Simulation summary

compound, space group, theory, formation energy [eV per atom]
Ni6Li20N9, No. 189, r²SCAN, -0.41
CsK4BaMg8Ga8(NO)F48·2H2O, No. 1, r²SCAN, -3.05
Sr2SBr2, No. 166, r2SCAN+rVV10, -2.40
TiFeSb, F-43m, r²SCAN, -0.36
Fe7WC, No. 119, r²SCAN, 0.19
RuBa2O3N, No. 71, r²SCAN, -1.84
MoIn2O5, No. 82, r2SCAN+U, -1.91
Nb2O2BrF5, P-1, rev-vdW-DF2, -2.82
SnHf2O2, No. 139, r²SCAN, -2.29
CoGeMoSe6, No. 62, r2SCAN+rVV10, -0.39
Mg2Pd3Ti2O12, C2/m, r2SCAN+U, -1.90
RhSiSb, No. 166, r2SCAN+rVV10, -0.41